Simulation summary

crystal & system & theory & remark & activation energy from the adsorbed reactant [eV] & ETS relative to the gas-phase reactant [eV] \\
\hline
the reaction SiH3CH3* → SiH2CH3* + H* on Si-terminated Mo3Si(110) precovered with 17.7 Si per nm² & 1.35 nm² cell & r2SCAN+rVV10//rev-vdW-DF2 & the same calculation in rev-vdW-DF2 missed its lab check on clean surfaces' barriers; the search may have missed a lower arrangement of the layer & 0.71 & 0.30 \\